First-principles data

Compound & System & Method & Remark & ¹³⁹La isotropic hyperfine coupling constant [MHz] & Anisotropic ¹³⁹La hyperfine coupling constant b (A∥ = a + 2b) [MHz] \\
\hline
A-La$_{2}$O$_{3}$ & Zr on the La site next to Y on the La site, charge 0, spin 1/2, about Cs symmetry, nucleus: La with 7 O at 2.34 to 2.77 Å, 6.46 Å from the atom with the most spin, mean of 2 alike & HSE06 & this charge is never the stable one; the isotropic part lacks core polarization & 16.1 & -0.28 \\